DFT results

PbCdTe2 (R-3m) (-1.5% biaxial strain in the (0001) plane) was studied in PBEsol, where its (0001) out-of-plane strain equals 1.758 %.

Within PBE, Na2BiSbO6 (R3) (+2% biaxial strain in the (0001) plane) is found to have a (0001) out-of-plane strain of -1.089 %.

Within PBEsol, Bi2 Fe1 O6 Sc1 (R3, No. 146) (ε$_{biax}$ = +1.5% in the (0001) plane) (remark: not the ground state) is found to have a (0001) out-of-plane strain of -1.170 %.

Within PBE+D3(BJ), selenium (P3$_{1}$21, No. 152) (ε$_{biax}$ = -1.5% in the (0001) plane) is found to have a (0001) out-of-plane strain of 0.849 %.

alpha-quartz silicon dioxide (P3$_{2}$21, No. 154) (ε$_{biax}$ = +0.8% in the (0001) plane) was studied in PBE, where its (0001) out-of-plane strain equals -0.175 %.

Co3 Ge1 Si2 Ti3 (P$\bar{6}$2m, No. 189) (ε$_{biax}$ = -1.6% in the (0001) plane) was studied in PBE, where its (0001) out-of-plane strain equals 1.535 %.

ordered In$_{0.5}$Ga$_{0.5}$N (P3m1, No. 156) (ε$_{biax}$ = -0.75% in the (0001) plane) was studied in LDA, where its (0001) out-of-plane strain equals 0.457 %.

ordered Mg$_{0.5}$Zn$_{0.5}$O (P3m1, No. 156) (ε$_{biax}$ = +3.6% in the (0001) plane) was studied in PBE, where its (0001) out-of-plane strain equals -4.625 %.

Within PBE, Cd2AsCl (P3m1) (-2.4% biaxial strain in the (0001) plane) is found to have a (0001) out-of-plane strain of 2.441 %.

Ge3Si3N8 (R3) (-4.5% biaxial strain in the (0001) plane) was studied in PBEsol, where its (0001) out-of-plane strain equals 2.530 %.

Sb16 Te3 (R$\bar{3}$m, No. 166) (ε$_{biax}$ = +3% in the (0001) plane) was studied in PBE+D3(BJ), where its (0001) out-of-plane strain equals -3.165 %.

Au1 B1 Se2 (P3m1, No. 156) (ε$_{biax}$ = -3% in the (0001) plane) was studied in PBE+D3(BJ), where its (0001) out-of-plane strain equals 0.837 %.

Within PBEsol, Hf2 N4 Nb1 Ti1 (R3m, No. 160) (ε$_{biax}$ = +2% in the (0001) plane) is found to have a (0001) out-of-plane strain of -1.938 %.

Within PBEsol, As1 Ga3 P2 (P3m1, No. 156) (ε$_{biax}$ = +0.8% in the (0001) plane) is found to have a (0001) out-of-plane strain of -0.367 %.

Al2 N1 P1 (P3m1, No. 156) (ε$_{biax}$ = -3% in the (0001) plane) was studied in PBE, where its (0001) out-of-plane strain equals 1.646 %.

Within PBE, alpha-BFO (ε$_{biax}$ = +1% in the (0001) plane) is found to have a (0001) out-of-plane strain of -0.672 %.

Within r2SCAN, C2 N3 Zr5 (R$\bar{3}$m, No. 166) (ε$_{biax}$ = -3% in the (0001) plane) is found to have a (0001) out-of-plane strain of 1.917 %.

Within PBEsol, Au2 In3 Sb1 (R3m, No. 160) (ε$_{biax}$ = -1.5% in the (0001) plane) is found to have a (0001) out-of-plane strain of 2.258 %.

ordered WSe$_{0.25}$S$_{1.75}$ (R3m, No. 160) (ε$_{biax}$ = -0.5% in the (0001) plane) was studied in PBE+D3(BJ), where its (0001) out-of-plane strain equals 0.260 %.

Within LDA, Fe1 Ge2 Mn1 (P6/mmm, No. 191) (ε$_{biax}$ = +1% in the (0001) plane) is found to have a (0001) out-of-plane strain of -0.521 %.

Within rev-vdW-DF2, Ge1 S4 Sb2 (R3m, No. 160) (ε$_{biax}$ = +0.75% in the (0001) plane) is found to have a (0001) out-of-plane strain of -0.823 %.

Within PBEsol, C2 Si1 Ta1 (P6$_{3}$mc, No. 186) (ε$_{biax}$ = +2.4% in the (0001) plane) is found to have a (0001) out-of-plane strain of -1.816 %.

Within PBE+D3(BJ), Al4TeSe2S (P3) (+2% biaxial strain in the (0001) plane) is found to have a (0001) out-of-plane strain of -1.053 %.

Within r2SCAN, Cu3VSeS3 (R3m) (+2.25% biaxial strain in the (0001) plane) is found to have a (0001) out-of-plane strain of -1.818 %.

Co1 Ni1 Si4 (R$\bar{3}$m, No. 166) (ε$_{biax}$ = +1% in the (0001) plane) was studied in PBEsol (remark: doubtful), where its (0001) out-of-plane strain equals -0.586 %.

S1 Se1 W1 (P$\bar{6}$m2, No. 187) (ε$_{biax}$ = -3% in the (0001) plane) was studied in PBE+D3(BJ), where its (0001) out-of-plane strain equals 1.064 %.

Within PBE, delta-MoN (P63mc) (-1% biaxial strain in the (0001) plane) is found to have a (0001) out-of-plane strain of 0.594 %.

C5 Ta1 Ti4 (R$\bar{3}$m, No. 166) (ε$_{biax}$ = -0.75% in the (0001) plane) was studied in PBEsol, where its (0001) out-of-plane strain equals 0.439 %.

Within PBE, Ge2 Hf1 O8 Si1 (P3, No. 143) (ε$_{biax}$ = +2.4% in the (0001) plane) is found to have a (0001) out-of-plane strain of -0.687 %.

ordered Ge$_{0.9}$Si$_{0.1}$ (R3m, No. 160) (ε$_{biax}$ = -1.2% in the (0001) plane) was studied in LDA, where its (0001) out-of-plane strain equals 0.475 %.

Within PBEsol, θ-tantalum mononitride (ε$_{biax}$ = +1.2% in the (0001) plane) is found to have a (0001) out-of-plane strain of -0.430 %.

TiMoN2 (P63/mmc) (+1% biaxial strain in the (0001) plane) was studied in LDA, where its (0001) out-of-plane strain equals -0.470 %.